First-principles data

crystal & symmetry & system & functional & result \\
\hline
LaNi2Ga2 & I4/mmm & - & r2SCAN & volume 17.6 Å³ per atom \\
eitelite Na$_{2}$Mg(CO$_{3}$)$_{2}$ & - & - & r2SCAN+rVV10 & magnetic moment 0.00 μB per atom \\
tetragonal lead scandium tin fluoride (PbScSnF$_{7}$) & P4/nmm & - & HSE06 & calculated least direct gap 1.73 eV \\
cubic V$_{6}$RhGa intermetallic & Pm$\bar{3}$ & no spin & PBE & formation energy -0.27 eV per atom \\
tetragonal Mg$_{2}$CrPSe & P4/nmm & - & r2SCAN+rVV10 & largest atomic moment 3.11 μB; magnetisation 0.00 T; lead of parallel spins over the best other order -334 meV per magnetic atom \\
monoclinic calcium iron fluoride (CaFeF$_{6}$) & Cc & - & r2SCAN+U & density 3.16 g/cm³; energy above competing phases 19 meV/atom \\
Cs2NbHO3 & Cm & - & r2SCAN & magnetic moment 0.00 μB per atom \\
NdIrAl4Si2 & P4/mmm & no spin & PBE & volume 18.2 Å³ per atom \\
Ruddlesden-Popper Ba$_{2}$ZrO$_{4}$ & - & - & r2SCAN & electronic permittivity by r2SCAN 4.15 \\
β-KSbP$_{2}$Se$_{6}$ & - & - & PBE & formation energy -0.38 eV per atom \\
monoclinic potassium copper fluoride (K$_{3}$CuF$_{6}$) & P2$_{1}$/c & - & r2SCAN & volume 16.0 Å³ per atom \\
tetragonal CsMg$_{4}$Bi$_{3}$ intermetallic & P4/mmm & - & r2SCAN+rVV10 & volume 33.1 Å³ per atom \\